Computed values

At the HSE06 ΔSCF on r2SCAN geometries level, the O atom (of those within 4 Å) whose 1s level changes most at interstitial H (charge -1) in amorphous indium gallium zinc oxide with an atomic ratio of In:Ga:Zn = 2:1:1 (remark: not checked against measurements; a learned potential made the glass; without the cell's charged background, about 0.2 eV higher per unit of positive charge; some sites include a lasting rearrangement of the glass; most sites probably have a lower form) shows a core-level O 1s binding-energy shift (relative to its element's mean in the defect-free film, mean over 27 sites) of -0.38 eV, a core-level O 1s binding-energy shift (relative to its element's mean in the defect-free film, lowest of 27 sites) of -0.97 eV, a core-level O 1s binding-energy shift (relative to its element's mean in the defect-free film, highest of 27 sites) of 0.54 eV, a core-level O 1s binding-energy shift (relative to its element's mean in the defect-free film, mean over the 3 sites where it's bonded to 2 In, 1 Ga and 1 Zn) of 0.08 eV, a core-level O 1s binding-energy shift (relative to its element's mean in the defect-free film, mean over the 5 sites where it's bonded to 2 In and 1 Zn) of -0.70 eV and a core-level O 1s binding-energy shift (relative to its element's mean in the defect-free film, mean over the 3 sites where it's bonded to 2 In and 2 Zn) of -0.73 eV.
At the rev-vdW-DF2 level, SiI2OCH(CH2N(CH3)2)(CH3)* → SiIOCH(CH2N(CH3)2)(CH3)* + I* on the Si-terminated NiSi2(111) surface shows a Si-I distance in the transition state (breaking bond) of 3.21 Å, a magnitude of the transition state's imaginary frequency (rigid slab) of 45 cm-1, a net Bader charge on the adsorbate in the transition state of -0.39 e and a zero-point correction to the forward barrier of -0.03 eV.
According to CCSD(T)//ωB97X-D3(BJ), the gas-phase dissociative electron attachment e⁻ + HfMe2 → HfMe⁻ + CH3 (remark: not checked against measurements; the spin-orbit correction may lower a closed shell slightly too much) has a thermochemical threshold energy at 0 K of 2.93 eV.
At the r2SCAN meta-GGA level, an As atom occupying a Ge lattice site in rutile GeO2 (in the q = -1 charge state) shows a Bader charge of O (mean over 6 atoms 2.0 Å from the defect's centre) of -1.26 e, a Bader charge of Ge (mean over 2 atoms 2.9 Å from the defect's centre) of 2.59 e, a Bader charge of O (mean over 4 atoms 3.3 Å from the defect's centre) of -1.29 e and a Bader charge of Ge (mean over 3 atoms 3.4 Å from the defect's centre) of 2.58 e.
At the CCSD(T)//ωB97X-D3(BJ) level, gaseous GaMe(OH) (name: hydroxo(methyl)gallium) (remark: not checked against measurements) shows a vertical ionization energy of 7.72 eV, an adiabatic ionization energy of 6.74 eV, a vertical electron affinity of 1.06 eV, an adiabatic electron affinity of 1.40 eV and an anion vertical detachment energy of 1.65 eV.
According to LAK + Landauer transport, the Σ75 (7-51)[11-2] symmetric tilt grain boundary in rock-salt TiN (remark: the same calculation in r2SCAN missed its lab check on pure metals' clean boundaries) has a specific resistance of 0.793 fΩ m², a mean electron reflection probability of 50.0 % and a Landauer conductance per area of 0.6304 ×10¹⁵ S/m².
According to r2SCAN+rVV10//rev-vdW-DF2, the H-transfer step from adsorbed C2H5 to the Mo(110) surface, C2H5* → C2H4* + H* (remark: not checked against measurements) has a reaction energy (each species adsorbed separately) of -0.61 eV.
At the ωB97M-V//ωB97X-D3(BJ) level, the gas-phase fragmentation CF3CH2I⁺ → CF3CH2⁺ + I with rearrangement of the fragment ion (parent molecule: 1,1,1-trifluoro-2-iodoethane) (remark: not checked against measurements) shows a dissociation energy at 0 K of 1.38 eV.